DFT results

Within PBE, PbSi3C4 (Cm, No. 8) is found to have a reciprocal of the direction-averaged inverse hole effective mass of 0.618 mₑ. Within PBEsol, hafnia (Pca21, No. 29) (+1.6% strain applied along the [100] axis) is found to have an E_strain of 2.743 meV atom⁻¹ and a stress along the uniaxial loading direction (positive for tension) of 4.899 GPa.